copper [Fm-3m, cubic], freestanding [100]-oriented nanowire, 1.35 nm in diameter,, 45 atoms per period; r2SCAN meta-GGA; mean change in bond length on relaxing from the ideal cut: -0.9 %; largest distance between nuclei across the wire: 12.6 Å
the reaction Ta(CH3C(CH2)(CH3)N)(N(CH3)2)3* → Ta(N(CH3)2)3* + CH3C(CH2)(CH3)N* on Al-terminated Al3Ta(110); harmonic transition-state theory on rev-vdW-DF2 (remark: this method missed its lab check on barriers); log10 of the forward rate constant in s⁻¹ (200 °C): -9.4; log10 of the forward rate constant in s⁻¹ (300 °C): -5.4; log10 of the forward rate constant in s⁻¹ (400 °C): -2.6; log10 of the backward rate constant in s⁻¹ (300 °C, per site at unit coverages): -1.8
the reaction SiH3* → SiH2* + H* on Ru(10-11); r2SCAN+rVV10//rev-vdW-DF2 (remark: not checked against measurements); reaction energy (each species adsorbed separately): -0.32 eV
H_i defect in amorphous In-Ga oxide, cation ratio In:Ga = 1:2, independent structural model 1 with 180 atoms; HSE06 + transition-state theory with r2SCAN prefactors (remark: a learned potential made the glass; the activation energy is too high, to judge by measurements); activation energy of the defect's diffusivity (charge +1, 100 to 400 °C): 1.44 eV; log10 of the diffusivity's Arrhenius prefactor in cm²/s (charge +1, 100 to 400 °C): -1.1
Pca21-phase ZrO2 with V on 12.5% and vacancies on 3.12% of the cation sites, the vacancies compensating the dopant charge, zero stress, single Zr27V4O64 SQS cell, homogeneous polarization switching with polar and spacer layers interchanged; r2SCAN+rVV10 (remark: not checked against measurements); switching barrier: 47.9 meV per formula unit; energy of the reversed state relative to the start, with the dopants left in place: 26.1 meV per formula unit; spontaneous polarization (half the charge switched along c): 42.4 μC/cm²
RuCp2 adsorbed on hydroxylated monoclinic HfO2(-111), with 2.3 terminal OH, 2.3 bridging OH and 2.3 H2O per nm², undissociated, 0.76 molecules/nm²; r2SCAN+rVV10; net Bader charge on the adsorbate: 0.05 e; vacuum level shift on adsorption: -0.66 eV
alpha-alumina, point defect Mn(Al), orientation-averaged, defect charge +1, spin moment 3 μ_B, neglecting scattering by free electrons and holes; r2SCAN + T-matrix and Boltzmann transport (remark: this method missed its lab check on dopants that give free carriers; the defect's scattering is probably a little low; leaves out scattering by the defect's spin or reorientation); threshold defect concentration (lowering the lattice thermal conductivity at 300 K by 10%): 1.3e+20 cm⁻³
boron nitride [F-43m, cubic], point defect N(i), charge 0, spin 1/2, about D2 symmetry, nucleus: B with 4 N at 1.56 to 1.58 Å, 2.87 Å from the atom with the most spin, mean of 4 alike; r2SCAN on HSE06 geometries; quadrupole coupling eQVzz/h of ¹¹B: -0.14 MHz; net spin on the atom (in its Voronoi cell): 0.000 electrons
clean cobalt (0001) surface, ordered monolayer of the amine C18H39N (R-NH2 → RNH2*, R = octadecyl), 2-molecule cell, 5.44 molecules/nm²; rev-vdW-DF2 (remark: not checked against measurements); reaction energy per molecule (from the uncoated surface and the gas, negative if favourable): -2.15 eV; reaction energy per area (from the uncoated surface and the gas, negative if favourable): -11.7 eV/nm²; work function of the uncoated surface: 5.23 eV
amorphous InGaZnO4 of low density (5.53 g/cm³), O atom (bonded to 2 Ga and 1 Zn at 1.82 to 1.97 Å), defect-free, quenched sample 1; HSE06 on r2SCAN geometries (remark: such values missed their lab check; a learned potential made the glass); quadrupole coupling C_Q of ¹⁷O: 5.75 MHz
amorphous phase of In-Ga-Zn-O with 3:2:1 cation stoichiometry, O atom (bonded to 1 In and 2 Ga at 1.84 to 2.13 Å), defect-free quenched configuration #2; HSE06 on r2SCAN geometries (remark: such values missed their lab check; a learned potential made the glass); quadrupole coupling C_Q of ¹⁷O: -4.78 MHz
delta-dinickel silicide; rev-vdW-DF2 (remark: not checked against measurements); harmonic free energy of formation at 200 °C: -0.540 eV/atom; harmonic free energy of formation at 300 °C: -0.541 eV/atom; harmonic free energy of formation at 400 °C: -0.543 eV/atom